DFT results

According to PET-OMAD-S (machine-learned potential), lithium potassium molybdate (KLiMoO4) (space group #82) has a lowest optical-branch frequency at the BZ center (negative for an imaginary mode) of 65.72 cm^-1.

At the GGA-PBEsol level, In2Al2AsSb3 (space group Fmm2) shows a lowest optical-branch frequency at the BZ center (negative for an imaginary mode) of 50.91 cm^-1.